Simulation summary

Task: estimate the r²SCANh result for monoclinic CsLaP₄O₁₂ (P2₁) (on the r2SCAN structure).
Answer: calculated band-gap energy 6.97 eV

Q: What does rVV10 give for ilmenite NaBiO₃?
A: The cell length a is 5.699 Å and the c lattice constant is 15.830 Å.
As measured, NaBiO3 (R-3) has a = 5.567, c = 15.989 Å (ilmenite, powder neutron diffraction).